Calculated properties

Q: What does r2SCAN+rVV10 give for polar orthorhombic (Pca21) Hf<sub>0.5</sub>Zr<sub>0.5</sub>O<sub>2</sub> with Ba on 3.12% of the cation sites and compensating vacancies on 1.56% of the O sites ((111) film, equibiaxial strain +2%, one SQS realization, cell contents Zr<sub>16</sub>Hf<sub>15</sub>BaO<sub>63</sub>)?
A: The mean Born effective charge of Ba is 2.83 e, the mean Born effective charge of Hf is 5.24 e, the mean Born effective charge of Zr is 5.29 e and the mean Born effective charge of O is -2.64 e.